Computed values

## tetragonal Mg₂In₉Ga intermetallic (P4/mmm, tetragonal)
PET-OMAD-S (machine-learned potential) results
bulk modulus B_0: 43 GPa

## tetragonal Pt₁₂Co₂Ni intermetallic (I4/m, tetragonal)
SevenNet-l3i5 (machine-learned potential) results
bulk modulus B_0: 257 GPa